Computed values

Σ25 (710)[001] symmetric tilt grain boundary in bcc Mo by r²SCAN (remark: this method missed its lab check) => GB energy 1.77 J m⁻², excess volume per area, ΔV/A 0.17 Å
Ru vacancy on CsCl-structured RuAl(210) with Al termination, bulk-truncated surface, most stable termination by RPBE (remark: the same calculation in r2SCAN missed its lab check on pure metals' adatoms; uses lower magnetic states in which it wasn't relaxed) => barrier height for migration along the [001] direction 1.60 eV, diffusion activation energy Q = E_f + Em along [001], stoichiometric crystal at 300 °C 2.13 eV
amorphous InGaZnO4 quenched at 270 K/ps, O atom (bonded to 1 In, 1 Ga and 1 Zn; 3.10 Å from the defect) at an O vacancy (charge 0; the missing O was bonded to 1 In, 1 Ga and 2 Zn; nearest metals Zn at 1.8 Å, Ga at 1.9 Å, In at 2.0 Å, Zn at 2.5 Å and Zn at 3.7 Å) by LAK on r²SCAN geometries (remark: such values missed their lab check; a learned potential made the glass; the sign means little, as η is near 1) => ¹⁷O quadrupolar coupling constant C_Q -3.87 MHz
clean TiN(100) surface, bis(cyclopentadienyl)ruthenium adsorbed, lateral cell area: 1.16 nm² by r²SCAN+rVV10 => d_min(C_molecule–Ti_surface) 3.05 Å, net Bader charge on the adsorbed molecule -0.03 e